Computed values

Compound & Space group & System & Method & Result \\
\hline
ZnCdSn$_{4}$O$_{6}$ & #6 & P = 5 GPa & r2SCAN meta-GGA & D$_{calc}$ 6.810 g/cm3; nearest-neighbor distance averaged over all atoms 2.074 Å; shortest Zn–neighbor distance in the first coordination shell 1.945 Å; distance from zinc to the furthest atom in its first coordination sphere 2.040 Å; (V − V$_{0}$)/V$_{0}$ -15.81 % \\
UNi$_{5}$Si$_{3}$ & #123 & - & DFT (PBEsol) & D$_{calc}$ 8.964 g/cm3; nearest-neighbor distance averaged over all atoms 2.384 Å; cell parameter a 3.900 Å; lattice constant c 7.498 Å; average distance from the Ni site to the atoms in its nearest-neighbour shell 2.421 Å \\
ZrTi3S8 & R-3m & - & r2SCAN+D3(BJ) & D$_{calc}$ 3.305 g/cm3; nearest-neighbor distance averaged over all atoms 2.438 Å; cell parameter a 6.956 Å; lattice constant c 17.67 Å; ⟨d$_{NN}$⟩ (Zr site, 6-fold coordination) 2.527 Å \\
TlNa$_{4}$Cl$_{5}$ & #71 & - & HSE06 hybrid DFT & D$_{calc}$ 3.102 g/cm3; nearest-neighbor distance averaged over all atoms 2.829 Å; cell parameter a 4.066 Å; cell parameter along the b axis 5.988 Å; lattice constant c 20.83 Å; ⟨d$_{NN}$⟩ (Tl site, 6-fold coordination) 3.109 Å \\
Sr$_{2}$ZnGa & #160 & - & r2SCAN meta-GGA & D$_{calc}$ 3.677 g/cm3; nearest-neighbor distance averaged over all atoms 2.946 Å; cell parameter a 4.448 Å; lattice constant c 24.54 Å; ⟨d$_{NN}$⟩ (Zn site, 3-fold coordination) 2.568 Å \\
Ni$_{7}$Co & #166 & - & r2SCAN meta-GGA & D$_{calc}$ 9.151 g/cm3; nearest-neighbor distance averaged over all atoms 2.394 Å; cell parameter a 3.922 Å; lattice constant c 19.20 Å; ⟨d$_{NN}$⟩ (Ni site, 8-fold coordination) 2.401 Å \\
orthorhombic Sc₄AsTeSeS & Imma, orthorhombic & Imma order with 50% unlike pairs & r2SCAN meta-GGA & D$_{calc}$ 4.899 g/cm3; nearest-neighbor distance averaged over all atoms 2.669 Å; cell parameter a 7.742 Å; cell parameter along the b axis 7.836 Å; lattice constant c 11.03 Å \\
Ta$_{7}$Co & #200 & -0.75% isotropic strain within the (001) plane & r2SCAN meta-GGA & D$_{calc}$ 16.02 g/cm3; nearest-neighbor distance averaged over all atoms 2.626 Å; shortest Co–neighbor distance in the first coordination shell 2.865 Å; distance from cobalt to the furthest atom in its first coordination sphere 2.896 Å; ε$_{⊥}$ (normal to the (001) plane) 0.639 % \\
Sc$_{3}$AlN$_{4}$ & #166 & - & r2SCAN meta-GGA & D$_{calc}$ 4.242 g/cm3; nearest-neighbor distance averaged over all atoms 2.188 Å \\
Hf6PtSn & P-3 & - & r2SCAN meta-GGA & D$_{calc}$ 14.07 g/cm3; nearest-neighbor distance averaged over all atoms 2.793 Å; cell parameter a 7.720 Å; lattice constant c 9.499 Å \\
Ag$_{2}$SiSe$_{2}$S & #36 & - & r2SCAN meta-GGA & D$_{calc}$ 5.155 g/cm3; nearest-neighbor distance averaged over all atoms 2.333 Å; cell parameter a 12.06 Å; cell parameter along the b axis 7.236 Å; lattice constant c 6.406 Å; ⟨d$_{NN}$⟩ (Ag site, 4-fold coordination) 2.656 Å \\
Au$_{2}$ZnSiSe$_{2}$Te$_{2}$ & #5 & - & DFT (PBEsol) & D$_{calc}$ 7.245 g/cm3; nearest-neighbor distance averaged over all atoms 2.444 Å; cell parameter a 13.43 Å; cell parameter along the b axis 5.919 Å; lattice constant c 5.675 Å; interaxial angle β in the conventional cell 113.8 ° \\
C$_{6}$Cl$_{2}$P$_{2}$S$_{4}$ & #14 & - & r2SCAN+D3(BJ) & D$_{calc}$ 1.975 g/cm3; nearest-neighbor distance averaged over all atoms 1.634 Å; cell parameter a 3.889 Å; cell parameter along the b axis 8.990 Å; lattice constant c 16.31 Å; interaxial angle β in the conventional cell 100.8 ° \\
Sr$_{2}$LaNbO$_{6}$ & #12 & - & r2SCAN meta-GGA & D$_{calc}$ 5.499 g/cm3; nearest-neighbor distance averaged over all atoms 2.143 Å; cell parameter a 10.20 Å; cell parameter along the b axis 5.969 Å; lattice constant c 6.021 Å; interaxial angle β in the conventional cell 124.1 ° \\
lead diselenide & #60 & - & r2SCAN meta-GGA & D$_{calc}$ 6.442 g/cm3; nearest-neighbor distance averaged over all atoms 2.615 Å; cell parameter a 5.397 Å; cell parameter along the b axis 8.446 Å; lattice constant c 8.260 Å; ⟨d$_{NN}$⟩ (Se site, 3-fold coordination) 2.855 Å \\
Sn$_{2}$C$_{5}$Si & #25 & - & r2SCAN meta-GGA & D$_{calc}$ 5.179 g/cm3; nearest-neighbor distance averaged over all atoms 1.765 Å; cell parameter a 2.630 Å; cell parameter along the b axis 3.136 Å; lattice constant c 12.66 Å; ⟨d$_{NN}$⟩ (C site, 4-fold coordination) 1.879 Å \\